DFT results

YAl2Si2 (No. 164)
functional: DFT-r2SCAN
rms displacement along one axis at 0 K (Y): 0.040 Å
rms displacement along one axis at 0 K (Al): 0.054 Å
rms displacement along one axis at 0 K (Si): 0.050 Å

ordered SrAgSb0.5P0.5 (No. 187)
functional: r2SCAN+rVV10
rms displacement along one axis at 0 K (Sr): 0.045 Å
rms displacement along one axis at 0 K (Ag): 0.046 Å
rms displacement along one axis at 0 K (Sb): 0.040 Å
rms displacement along one axis at 0 K (P): 0.057 Å

Sr2ErRuO6 double perovskite
functional: DFT-r2SCAN
rms displacement along one axis at 0 K (Sr): 0.042 Å
rms displacement along one axis at 0 K (Er): 0.029 Å
rms displacement along one axis at 0 K (Ru): 0.029 Å
rms displacement along one axis at 0 K (O): 0.059 Å

BaCu4TiO(PO4)4 (No. 90)
functional: DFT-r2SCAN
rms displacement along one axis at 0 K (Ba): 0.040 Å
rms displacement along one axis at 0 K (Cu): 0.043 Å
rms displacement along one axis at 0 K (Ti): 0.039 Å
rms displacement along one axis at 0 K (P): 0.040 Å
rms displacement along one axis at 0 K (O): 0.058 Å

CaMg6NiO8 (No. 123)
functional: r2SCAN+U
rms displacement along one axis at 0 K (Ca): 0.039 Å
rms displacement along one axis at 0 K (Mg): 0.049 Å
rms displacement along one axis at 0 K (Ni): 0.039 Å
rms displacement along one axis at 0 K (O): 0.053 Å

HoMn6Sn6 (No. 191)
functional: DFT-r2SCAN
rms displacement along one axis at 0 K (Ho): 0.037 Å
rms displacement along one axis at 0 K (Mn): 0.045 Å
rms displacement along one axis at 0 K (Sn): 0.038 Å

LiFeSe4O10 (No. 30)
functional: r2SCAN+U
rms displacement along one axis at 0 K (Li): 0.095 Å
rms displacement along one axis at 0 K (Fe): 0.042 Å
rms displacement along one axis at 0 K (Se): 0.039 Å
rms displacement along one axis at 0 K (O): 0.064 Å

CdBeSe2 (No. 122)
functional: DFT-r2SCAN
rms displacement along one axis at 0 K (Cd): 0.044 Å
rms displacement along one axis at 0 K (Be): 0.070 Å
rms displacement along one axis at 0 K (Se): 0.042 Å

β-BiI (C2/m)
functional: r2SCAN+rVV10
rms displacement along one axis at 0 K (Bi): 0.040 Å
rms displacement along one axis at 0 K (I): 0.049 Å

MnAsSe4 (No. 12)
functional: r2SCAN+rVV10
rms displacement along one axis at 0 K (Mn): 0.043 Å
rms displacement along one axis at 0 K (As): 0.044 Å
rms displacement along one axis at 0 K (Se): 0.044 Å

Y(CN2)F (No. 63)
functional: DFT-r2SCAN
rms displacement along one axis at 0 K (Y): 0.037 Å
rms displacement along one axis at 0 K (C): 0.054 Å
rms displacement along one axis at 0 K (N): 0.059 Å
rms displacement along one axis at 0 K (F): 0.059 Å

CsDyCdSe3 (No. 63)
functional: r2SCAN+rVV10
rms displacement along one axis at 0 K (Cs): 0.050 Å
rms displacement along one axis at 0 K (Dy): 0.037 Å
rms displacement along one axis at 0 K (Cd): 0.044 Å
rms displacement along one axis at 0 K (Se): 0.044 Å

open-framework silicon (Si24) (No. 63)
functional: DFT-r2SCAN
rms displacement along one axis at 0 K (Si): 0.049 Å

PbPa2O6 (No. 164)
functional: DFT-r2SCAN
rms displacement along one axis at 0 K (Pb): 0.037 Å
rms displacement along one axis at 0 K (Pa): 0.025 Å
rms displacement along one axis at 0 K (O): 0.060 Å

Rb2LiVO4 (No. 36)
functional: DFT-r2SCAN
rms displacement along one axis at 0 K (Rb): 0.053 Å
rms displacement along one axis at 0 K (Li): 0.082 Å
rms displacement along one axis at 0 K (V): 0.044 Å
rms displacement along one axis at 0 K (O): 0.070 Å

GaGeSe3 (No. 162)
functional: r2SCAN+rVV10
rms displacement along one axis at 0 K (Ga): 0.050 Å
rms displacement along one axis at 0 K (Ge): 0.042 Å
rms displacement along one axis at 0 K (Se): 0.044 Å

Pb2PdCl6 (No. 14)
functional: r2SCAN+rVV10
rms displacement along one axis at 0 K (Pb): 0.042 Å
rms displacement along one axis at 0 K (Pd): 0.042 Å
rms displacement along one axis at 0 K (Cl): 0.063 Å

Ba3P3N7 (No. 13)
functional: DFT-r2SCAN
rms displacement along one axis at 0 K (Ba): 0.036 Å
rms displacement along one axis at 0 K (P): 0.038 Å
rms displacement along one axis at 0 K (N): 0.054 Å

Na2MgCl4 (No. 55)
functional: DFT-r2SCAN
rms displacement along one axis at 0 K (Na): 0.077 Å
rms displacement along one axis at 0 K (Mg): 0.062 Å
rms displacement along one axis at 0 K (Cl): 0.060 Å

KAl(CO3)2 (No. 148)
functional: DFT-r2SCAN
rms displacement along one axis at 0 K (K): 0.059 Å
rms displacement along one axis at 0 K (Al): 0.046 Å
rms displacement along one axis at 0 K (C): 0.049 Å
rms displacement along one axis at 0 K (O): 0.058 Å

Cu2Cr3TiS8 (No. 166)
functional: DFT-r2SCAN
rms displacement along one axis at 0 K (Cu): 0.046 Å
rms displacement along one axis at 0 K (Cr): 0.043 Å
rms displacement along one axis at 0 K (Ti): 0.052 Å
rms displacement along one axis at 0 K (S): 0.048 Å

sternbergite (AgFe2S3) (No. 64)
functional: DFT-r2SCAN
rms displacement along one axis at 0 K (Ag): 0.054 Å
rms displacement along one axis at 0 K (Fe): 0.048 Å
rms displacement along one axis at 0 K (S): 0.055 Å

Na2GeO3 (sodium germanate) (No. 36)
functional: DFT-r2SCAN
rms displacement along one axis at 0 K (Na): 0.064 Å
rms displacement along one axis at 0 K (Ge): 0.037 Å
rms displacement along one axis at 0 K (O): 0.061 Å

MnIn2TiO6 (No. 146)
functional: r2SCAN+U
rms displacement along one axis at 0 K (Mn): 0.043 Å
rms displacement along one axis at 0 K (In): 0.033 Å
rms displacement along one axis at 0 K (Ti): 0.039 Å
rms displacement along one axis at 0 K (O): 0.055 Å